First-principles data

Within DFT (PBEsol), the solute element Al at the (111)-oriented free surface of copper in Fm-3m (Al_Cu substitution in the A-step edge row, unreconstructed (557) vicinal with 12.4 Å wide terraces, 1 Al per 7.6 Å of step) is found to have a z − z(unrelaxed step edge) of -0.07 Å, a Δx from the unrelaxed step edge (+x towards the lower terrace) of -0.08 Å and a shortest Al-Cu interatomic distance of 2.51 Å.

Atomic oxygen adsorbed on the (111) surface of platinum in Fm-3m (unreconstructed vicinal (332), close-packed B-type steps (triangular microfacet), terrace width 12.8 Å, one O per 8.3 Å of step length, O at a step site bound to 2 step-edge Pt) was studied in DFT (PBEsol), where its z − z(unrelaxed step edge) equals 1.11 Å, its Δx from the unrelaxed step edge (+x towards the lower terrace) equals 0.44 Å and its shortest O-Pt interatomic distance equals 1.92 Å.

Within DFT (PBEsol), the solute element Mo at the (0001)-oriented free surface of ruthenium in P6_3/mmc (substitutional Mo on a top-layer Ru site at the bottom of the B-type step (close-packed, triangular microfacet), one every 8.1 Å along the step, unreconstructed stepped (01-19) surface with alternating A/B steps and terraces averaging 10.5 Å wide) is found to have a z − z(unrelaxed step edge) of -2.04 Å, a Δx from the unrelaxed step edge (+x towards the lower terrace) of 0.82 Å and a shortest Mo-Ru interatomic distance of 2.54 Å.

Atomic sulfur adsorbed on the (111) surface of silver in Fm-3m (unreconstructed vicinal (332), close-packed B-type steps (triangular microfacet), terrace width 13.2 Å, one S per 8.6 Å of step length, S in an fcc site at the step, bound to 2 step-edge and 1 terrace Ag) was studied in DFT (PBEsol), where its z − z(unrelaxed step edge) equals 1.58 Å, its Δx from the unrelaxed step edge (+x towards the lower terrace) equals -0.78 Å and its shortest S-Ag interatomic distance equals 2.39 Å.